{"formula": "wurtzite AlN", "sg": "No. 186", "case": "Al-site Cr, charge -2, spin 5/2, about C3v symmetry, nucleus: N with 3 Al at 1.82 Å and 1 Cr at 2.13 Å, 2.13 Å from the atom with the most spin", "xc": "DFT-HSE06", "nitrogen-14 hyperfine interaction tensor eigenvalue closest to zero [MHz]": -1.19, "nitrogen-14 hyperfine interaction tensor eigenvalue with the middle absolute value [MHz]": -1.19, "largest-magnitude principal value of the ¹⁴N hyperfine tensor [MHz]": -1.98, "core contribution to A_iso(¹⁴N) [MHz]": 0.04}